{"formula": "HfSnO4", "sg": "Cmmm", "case": "(110) surface plane", "xc": "r²SCAN", "specific surface energy [J/m^2]": 1.45}
{"formula": "LiPbCl3", "sg": "R3c", "case": "(02-21) surface plane", "xc": "r²SCAN+rVV10", "specific surface energy [J/m^2]": 0.35}
{"formula": "Zr2Ru5Si3", "sg": "Cmc21", "case": "(100) surface plane", "xc": "r²SCAN", "specific surface energy [J/m^2]": 2.36}
{"formula": "ReCoBe", "sg": "Imma", "case": "(211) surface plane", "xc": "r²SCAN", "specific surface energy [J/m^2]": 3.20}
{"formula": "La2RhSi3", "sg": "P6/mmm", "case": "(20-21) surface", "xc": "r²SCAN", "specific surface energy [J/m^2]": 1.17}
{"formula": "MoIr7", "sg": "Fm-3m", "case": "(110) surface plane", "xc": "r²SCAN", "specific surface energy [J/m^2]": 3.14}
{"formula": "Ti2CuSi4", "sg": "Cmcm", "case": "(171) surface plane", "xc": "r²SCAN", "specific surface energy [J/m^2]": 1.76}
{"formula": "FeSi-type ruthenium monosilicide", "sg": "P213", "case": "(211) surface plane", "xc": "r²SCAN", "remark": "may be polar", "specific surface energy [J/m^2]": 2.51}
{"formula": "Zr5CdPb3", "sg": "P63/mcm", "case": "(0001) surface plane", "xc": "r²SCAN", "specific surface energy [J/m^2]": 1.40}
{"formula": "Hf3SiO8", "sg": "I-42m", "case": "(100) surface plane", "xc": "r²SCAN", "specific surface energy [J/m^2]": 1.53}
{"formula": "CaNbO4", "sg": "P21/c", "case": "(100) surface", "xc": "r²SCAN", "remark": "perhaps lowered by a distortion", "specific surface energy [J/m^2]": 1.10}
{"formula": "ZnIn2SnP4", "sg": "I-4", "case": "(121) surface plane", "xc": "r²SCAN", "specific surface energy [J/m^2]": 0.80}